First-principles data

* In4Ga2AlP7 (R3m), neutral P vacancy (site 3 of 7), 42-atom cell: r²SCAN+D3(BJ)-ATM (remark: doubtful) net spin moment of the cell 0.107 μB, largest spin moment on one atom 0.018 μB